Within r2SCAN, tetragonal Pd3CoY4 in P4/mmm, No. 123 is found to have a mean Bader charge (Y) of 1.59 e, a mean Bader charge (Co) of -1.48 e and a mean Bader charge (Pd) of -1.63 e.
Within r2SCAN, triclinic Na5Ti2Si2O13P in P-1, No. 2 is found to have a mean Bader charge (Na) of 0.89 e, a mean Bader charge (Ti) of 2.39 e, a mean Bader charge (Si) of 3.32 e, a mean Bader charge (P) of 3.86 e and a mean Bader charge (O) of -1.52 e.